* Cu₂Ga₂SeS₃ (C2): DFT-r2SCAN (remark: signs depend on the cell's orientation) piezoelectric strain tensor component d14 0.3 pC/N, piezoelectric strain tensor component d16 -0.6 pC/N, piezoelectric strain tensor component d21 -0.4 pC/N, piezoelectric strain tensor component d22 0.0 pC/N, piezoelectric strain tensor component d23 0.9 pC/N, piezoelectric strain tensor component d25 0.1 pC/N
* Ge₂TeSe (R3m): r2SCAN+rVV10 and r2SCAN (remark: signs depend on the cell's orientation) piezoelectric strain tensor component d15 40.6 pC/N, piezoelectric strain tensor component d22 -23.5 pC/N, piezoelectric strain tensor component d31 -9.5 pC/N, piezoelectric strain tensor component d33 44.7 pC/N
* CaHfSi₂O₇ (C2): DFT-r2SCAN (remark: signs depend on the cell's orientation) piezoelectric strain tensor component d14 8.1 pC/N, piezoelectric strain tensor component d16 4.4 pC/N, piezoelectric strain tensor component d21 1.1 pC/N, piezoelectric strain tensor component d22 -0.7 pC/N, piezoelectric strain tensor component d23 -1.4 pC/N, piezoelectric strain tensor component d25 1.6 pC/N
* K₃Co₂F₇ (C2): r2SCAN+U and HSE06 (remark: signs depend on the cell's orientation) piezoelectric strain tensor component d14 -0.1 pC/N, piezoelectric strain tensor component d16 -0.2 pC/N, piezoelectric strain tensor component d21 -0.1 pC/N, piezoelectric strain tensor component d22 0.3 pC/N, piezoelectric strain tensor component d23 -0.1 pC/N, piezoelectric strain tensor component d25 -0.3 pC/N
* La₂YB₁₀O₁₉ (C2): DFT-PBEsol (remark: signs depend on the cell's orientation) piezoelectric strain tensor component d14 -3.1 pC/N, piezoelectric strain tensor component d16 0.7 pC/N, piezoelectric strain tensor component d21 -0.2 pC/N, piezoelectric strain tensor component d22 1.6 pC/N, piezoelectric strain tensor component d23 -0.1 pC/N, piezoelectric strain tensor component d25 -0.1 pC/N
* Ga3VO7 (R3m): DFT-r2SCAN (remark: signs depend on the cell's orientation) piezoelectric strain tensor component d15 4.2 pC/N, piezoelectric strain tensor component d22 3.4 pC/N, piezoelectric strain tensor component d31 1.2 pC/N, piezoelectric strain tensor component d33 -0.9 pC/N
* Mg₃Hg₂Se₅ (I4̄m2): r2SCAN+rVV10 and r2SCAN (remark: signs depend on the cell's orientation) piezoelectric strain tensor component d15 -14.2 pC/N, piezoelectric strain tensor component d31 -6.7 pC/N
* ZnIn₂Te₂Se₂ (C2): r2SCAN+rVV10 and r2SCAN (remark: signs depend on the cell's orientation) piezoelectric strain tensor component d34 -3.5 pC/N, piezoelectric strain tensor component d36 2.9 pC/N
* CoFeAlO₄ (P4₁22): r2SCAN+U and HSE06 (remark: signs depend on the cell's orientation) piezoelectric strain tensor component d14 0.1 pC/N
* MgNb₃O₈ (Cm): PBEsol+U (remark: signs depend on the cell's orientation) piezoelectric strain tensor component d31 1.0 pC/N, piezoelectric strain tensor component d32 -1.3 pC/N, piezoelectric strain tensor component d33 -0.6 pC/N, piezoelectric strain tensor component d35 -3.0 pC/N
* Bi₁₀Mo₃O₂₄ (C2): DFT-r2SCAN (remark: signs depend on the cell's orientation) piezoelectric strain tensor component d34 1.2 pC/N, piezoelectric strain tensor component d36 -5.6 pC/N
* BaB₄O₇ (Pmn2₁): DFT-r2SCAN (remark: signs depend on the cell's orientation) piezoelectric strain tensor component d15 -1.4 pC/N, piezoelectric strain tensor component d24 -0.8 pC/N, piezoelectric strain tensor component d31 -1.2 pC/N, piezoelectric strain tensor component d32 -2.1 pC/N, piezoelectric strain tensor component d33 1.9 pC/N
* Ga4Sb3As (P-43m): r2SCAN+rVV10 and r2SCAN (remark: signs depend on the cell's orientation) piezoelectric strain tensor component d14 5.5 pC/N
* BaCaCdSb₂ (Cmc2₁): r2SCAN+rVV10 and r2SCAN (remark: signs depend on the cell's orientation) piezoelectric strain tensor component d15 3.1 pC/N, piezoelectric strain tensor component d24 13.1 pC/N, piezoelectric strain tensor component d31 -1.2 pC/N, piezoelectric strain tensor component d32 9.0 pC/N, piezoelectric strain tensor component d33 -8.0 pC/N
* Mg₂SnGeP₄ (I4̄): DFT-r2SCAN (remark: signs depend on the cell's orientation) piezoelectric strain tensor component d14 2.6 pC/N, piezoelectric strain tensor component d15 0.4 pC/N, piezoelectric strain tensor component d31 -0.2 pC/N, piezoelectric strain tensor component d36 3.7 pC/N
* Pr₂Be₂GeO₇ (P4̄2₁m): DFT-r2SCAN (remark: signs depend on the cell's orientation) piezoelectric strain tensor component d14 2.6 pC/N, piezoelectric strain tensor component d36 2.6 pC/N